DFT results

| Compound | Symmetry | Theory | Result |
|---|---|---|---|
| Y9Al5S21 | R3 | r2SCAN | elastic stiffness C11 117 GPa; elastic stiffness C12 35.4 GPa; elastic stiffness C13 47.1 GPa; elastic stiffness C33 104 GPa; elastic stiffness C44 39.4 GPa; elastic stiffness C14 0.0 GPa |
| Ta2V4Co3C3 | C2/c | r2SCAN | volume 11.4 Å3/atom |
| Na2ZnRhF7 | Imma | HSE06 | theoretical energy band gap 4.40 eV |
| BiCaO3 | #62 | r2SCAN | DOS at EF with SOC 0.18 per eV per atom |